First-principles data

the reaction MoO2Cl2* → MoOCl2* + O* on Mo(110) precovered with 10.7 O per nm², 1.12 nm² cell
functional: harmonic transition-state theory on rev-vdW-DF2
remark: this method missed its lab check on clean surfaces' barriers; the layer rearranges into a higher form than its reference, and a lower one may exist; an adsorbed state may be short-lived; it may split as it lands; the layer has a lower arrangement that the search missed; the barrier may be far too high, as the path may not begin at the reactant's lowest pose; may be too fast, as any rise to the separated fragments isn't counted
200 °C forward rate constant, log10(k/s⁻¹): 5.7
300 °C forward rate constant, log10(k/s⁻¹): 6.9
400 °C forward rate constant, log10(k/s⁻¹): 7.7